Q: What does r²SCAN+rVV10 give for TiIn<sub>3</sub>O<sub>6</sub> (R3) (remark: doubtful: it includes the strain energy of another functional's geometry)?
A: The E<sub>f</sub> is -2.20 eV/atom.

Task: estimate the PET-MAD-S 1.6 (machine-learned potential) result for ScTlGe (F-43m).
Answer: E<sub>f</sub> 0.23 eV/atom

Q: What does LDA give for AlB<sub>3</sub>N<sub>3</sub>As (P3m1) (remark: doubtful: it includes the strain energy of another functional's geometry)?
A: The E<sub>f</sub> is -0.38 eV/atom.

Q: What does LDA give for PtCo<sub>3</sub>V<sub>2</sub>Si<sub>2</sub> (Pm) (remark: doubtful: it includes the strain energy of another functional's geometry)?
A: The E<sub>f</sub> is -0.39 eV/atom.

Task: estimate the LDA result for Li2ZrMoO4 (P-6m2) (remark: doubtful: it includes the strain energy of another functional's geometry).
Answer: E<sub>f</sub> -2.46 eV/atom

Task: estimate the PBE result for HfZrO4 (P2/c) (remark: doubtful: it includes the strain energy of another functional's geometry).
Answer: E<sub>f</sub> -3.50 eV/atom

Q: What does r2SCAN give for SmYO<sub>2</sub>F<sub>2</sub> (R3m) (remark: doubtful: it includes the strain energy of another functional's geometry)?
A: The E<sub>f</sub> is -4.01 eV/atom.

Task: estimate the PBEsol result for In<sub>2</sub>GaAlSb<sub>4</sub> (P3m1).
Answer: E<sub>f</sub> -0.07 eV/atom

Task: estimate the PBE+U result for Eu<sub>2</sub>Pd<sub>5</sub>Sn<sub>4</sub> (Cmce).
Answer: E<sub>f</sub> -0.65 eV/atom

Task: estimate the PET-OMat-S (machine-learned potential) result for Mn<sub>5</sub>Sn<sub>3</sub> (P6<sub>3</sub>/mcm).
Answer: E<sub>f</sub> 0.17 eV/atom

Q: What does optB88-vdW give for zinc-blende SiGe (F-43m)?
A: The E<sub>f</sub> is 0.03 eV/atom.

Task: estimate the PBEsol result for RuHfSr2O6 (P4/mmm, #123).
Answer: E<sub>f</sub> -2.68 eV/atom

When ZrSiO4 (zircon, I41/amd) is measured, the formation enthalpy is -3.5125 eV/atom.
Task: estimate the SevenNet-0 (machine-learned potential) result for ZrSiO<sub>4</sub> (Cmmm).
Answer: E<sub>f</sub> -2.83 eV/atom

Q: What does PBE give for V6Ru16AsP6 (Fm-3m)?
A: The E<sub>f</sub> is -0.21 eV/atom.

Task: estimate the PBEsol result for SnSiO<sub>4</sub> (F-43m).
Answer: E<sub>f</sub> -2.04 eV/atom

Q: What does PET-MAD-S 1.6 (machine-learned potential) give for Tl<sub>2</sub>Ga<sub>2</sub>Se<sub>3</sub>Te (P3m1) (remark: doubtful: it includes the strain energy of another functional's geometry)?
A: The E<sub>f</sub> is -0.39 eV/atom.

Q: What does r2SCAN give for Ti7NiSi8 (Pm) (remark: doubtful: it includes the strain energy of another functional's geometry)?
A: The E<sub>f</sub> is -0.65 eV/atom.

Task: estimate the PBEsol result for HfTa<sub>2</sub>N<sub>3</sub> (P-3m1) (remark: doubtful: it includes the strain energy of another functional's geometry).
Answer: E<sub>f</sub> -1.56 eV/atom

Task: estimate the LDA result for VNbCSi (R3m) (remark: doubtful: it includes the strain energy of another functional's geometry).
Answer: E<sub>f</sub> -0.45 eV/atom

Task: estimate the PBE+D3(BJ) result for Mo<sub>3</sub>VS<sub>4</sub>Se<sub>4</sub> (P3m1).
Answer: E<sub>f</sub> -0.84 eV/atom

Task: estimate the PBEsol result for Cu2MnGaTe4 (I-4).
Answer: E<sub>f</sub> -0.11 eV/atom

Task: estimate the SevenNet-0 (machine-learned potential) result for Sr2ZrTiO6 (P4mm).
Answer: E<sub>f</sub> -3.20 eV/atom

Q: What does LDA give for HfSi<sub>2</sub>C<sub>3</sub> (P3m1) (remark: doubtful: it includes the strain energy of another functional's geometry)?
A: The E<sub>f</sub> is 0.43 eV/atom.

Task: estimate the MACE-MPA-0 (machine-learned potential) result for A15 V<sub>3</sub>Ni.
Answer: E<sub>f</sub> -0.15 eV/atom

Task: estimate the LDA result for NbTi<sub>3</sub>O<sub>8</sub> (Pmm2) (remark: doubtful: it includes the strain energy of another functional's geometry).
Answer: E<sub>f</sub> -3.16 eV/atom

Q: What does MACE-MPA-0 (machine-learned potential) give for Ga<sub>2</sub>NP (R3m)?
A: The E<sub>f</sub> is -0.22 eV/atom.

Q: What does PET-OMat-S (machine-learned potential) give for CdZnSSe (P3m1)?
A: The E<sub>f</sub> is -0.64 eV/atom.

Q: What does PET-MAD-S 1.6 (machine-learned potential) give for InAl<sub>2</sub>BAs<sub>4</sub> (P3m1)?
A: The E<sub>f</sub> is -0.20 eV/atom.

Q: What does r2SCAN give for EuMg<sub>2</sub>Sb<sub>2</sub> (P-3m1) (remark: doubtful: it includes the strain energy of another functional's geometry)?
A: The E<sub>f</sub> is -0.91 eV/atom.

Task: estimate the LDA result for Sn<sub>2</sub>Si<sub>3</sub>C<sub>5</sub> (R3m) (remark: doubtful: it includes the strain energy of another functional's geometry).
Answer: E<sub>f</sub> 0.69 eV/atom

Task: estimate the r2SCAN result for LiCuHBr (R3m) (remark: doubtful: it includes the strain energy of another functional's geometry).
Answer: E<sub>f</sub> -0.55 eV/atom

In the lab, Cu2S (α) shows a formation enthalpy of -79.5 kJ/mol (298.15 K).
Task: estimate the PBE result for Cu<sub>2</sub>S (Cmcm).
Answer: E<sub>f</sub> -0.14 eV/atom